Simulation summary

At the DFT-HSE06 level, Ru on Zr's site in monoclinic ZrO2 in P21/c (in its lowest form at each charge) (remark: not checked against measurements) shows an Ω$_{rel}$ for q = +1 with E$_F$ at the valence-band maximum of -2.5 Å3 and a relaxation volume (charge state +1, electron reservoir at the CBM) of -3.1 Å3.
According to DFT-HSE06, Au at an interstitial site ($\mathrm{Au_{i}}$) in 4H-SiC in P6$_3$mc (minimum-energy configuration at every charge state) (remark: not checked against measurements) has an Ω$_{rel}$ for q = +2 with E$_F$ at the valence-band maximum of 17.1 Å3, a relaxation volume (charge state +2, electron reservoir at the CBM) of 17.8 Å3, a strain derivative of the defect formation energy, dE_f/dε, for biaxial tension in the (001) plane, q = +2, E$_F$ at the VBM of -484 meV/%, a dE_f/dε for uniaxial stress ∥ [100] (ε > 0 in tension, q = +2, E$_F$ = E$_{VBM}$, min. over orientations) of -210 meV/% and a maximum strain derivative of the defect formation energy over orientations, uniaxial tension along [100], charge state +2, Fermi level at the VBM of -182 meV/%.
At the DFT-HSE06 level, a S vacancy defect adjacent to a S vacancy defect (VS–VS) in sphalerite (ZnS) (minimum-energy configuration at every charge state) (remark: not checked against measurements) shows an Ω$_{rel}$ for q = -2 with E$_F$ at the valence-band maximum of -39.5 Å3, a relaxation volume (charge state -2, electron reservoir at the CBM) of -59.8 Å3, a (dE_f/dε_∥)_min over orientations, (001) biaxial strain, tension positive, q = -2, E$_F$ = E$_{VBM}$ of 112 meV/%, a biaxial strain coefficient of the defect formation energy ((001) plane, tensile positive), highest value over all orientations, charge state -2, Fermi energy at the valence-band edge of 214 meV/%, a dE_f/dε for uniaxial stress ∥ [110] (ε > 0 in tension, q = -2, E$_F$ = E$_{VBM}$, min. over orientations) of 25 meV/% and a maximum strain derivative of the defect formation energy over orientations, uniaxial tension along [110], charge state -2, Fermi level at the VBM of 119 meV/%.
According to DFT-r2SCAN, a Ga vacancy defect adjacent to Al at the Ga position (VGa–AlGa) in GaN (at the lowest point of the migration energy curve) (remark: a rival form or path lies close; not checked against measurements) has an Ω$_{rel}$ for q = -3 with E$_F$ at the valence-band maximum of 2.3 Å3 and a relaxation volume (charge state -3, electron reservoir at the CBM) of -14.9 Å3.
According to DFT-HSE06, interstitial O adjacent to interstitial O ($\mathrm{O_{i}}$–$\mathrm{O_{i}}$) in alpha-quartz SiO$_2$ in P3$_2$21 (minimum-energy configuration at every charge state) (remark: depends on the cell's size; not checked against measurements) has an Ω$_{rel}$ at q = 0 of 41.7 Å3.
According to DFT-HSE06, H at an interstitial site adjacent to As at the Ge position ($\mathrm{H_{i}}$–$\mathrm{As_{Ge}}$) in rutile GeO$_2$ (minimum-energy configuration at every charge state) (remark: the pair may not be bound; not checked against measurements) has an Ω$_{rel}$ for q = +2 with E$_F$ at the valence-band maximum of 3.3 Å3, a relaxation volume (charge state +2, electron reservoir at the CBM) of 20.2 Å3, a strain derivative of the defect formation energy, dE_f/dε, for biaxial tension in the (001) plane, q = +2, E$_F$ at the VBM of -96 meV/%, a dE_f/dε for uniaxial stress ∥ [100] (ε > 0 in tension, q = +2, E$_F$ = E$_{VBM}$, min. over orientations) of -64 meV/% and a maximum strain derivative of the defect formation energy over orientations, uniaxial tension along [100], charge state +2, Fermi level at the VBM of 11 meV/%.
According to DFT-r2SCAN, the bound O–vacancy pair, with the vacancy on the Pt site, in cubic PtAl$_2$ in Fm$\bar{3}$m (O coordinated by 3 Al) (remark: rough, from a coarse k-mesh) has a relaxation volume ΔV$_{rel}$ of 0.2 Å3.
At the DFT-r2SCAN level, a Mo vacancy at the (112) unstable stacking fault along the 1/2[11$\bar{1}$] slip path in cubic Mo in Im$\bar{3}$m shows a ΔV$_{rel}$ at a site remote from the fault plane of -5.7 Å3.